DFT results

compound; space group; case; functional; remark; surface energy [J/m²]
Sr2CuGa; R3m, No. 160; (11-20) surface plane, 8.7 Å thick; GGA-PBEsol; -; 0.69
Co2ZnSn4; R-3m; (10-11) surface, 3.6 Å film; r²SCAN; -; 0.90
Sr2AuIn3; Cm, No. 8; (010) surface plane, 9.7 Å thick; PET-OMat-S (machine-learned potential); -; 0.59
SrWGaO5; C2/c, No. 15; (010) surface plane, 9.1 Å thick; HISS; doubtful: it includes the strain energy of another functional's geometry; 0.54
Al4PAs3; P3m1, No. 156; (11-20) surface plane, 6.0 Å thick; GGA-PBEsol; -; 0.82
V2Pd2C; R-3m, No. 166; (10-11) surface plane, 4.9 Å thick; HSE12s; doubtful: it includes the strain energy of another functional's geometry; 1.94
PtPd2Te6; R-3; (11-20) surface, 10.5 Å film; GGA-PBEsol; -; 0.58
AgIn2AsSe2; I-4m2, No. 119; (100) surface plane, 8.5 Å thick; GAM; -; 0.34
Ta6VFe; I4/mmm; (100) surface, 11.2 Å film; GGA-PBEsol; -; 2.69
HfPdIn; P-62m, No. 189; (10-10) surface plane, 13.1 Å thick; PET-OMAD-S (machine-learned potential); -; 1.69
KAuCdS2; P2/c, No. 13; (010) surface plane, 10.7 Å thick; vdW-DF-C09; -; 0.72
CaAg4P2; P4_2/mnm, No. 136; (001) surface plane, 4.1 Å thick; r²SCAN; -; 0.77
Sc5AsSe5; C2/m; (100) surface, 11.4 Å film; GGA-PBEsol; -; 1.35
VMo; Fd-3m, No. 227; (111) surface plane, 10.5 Å thick; r²SCAN; -; 3.30
Ag7In3; C2/m; (100) surface, 21.9 Å film; PET-OMat-S (machine-learned potential); -; 0.65
HfZr2N; R-3m, No. 166; (11-20) surface plane, 6.4 Å thick; r²SCAN; -; 2.04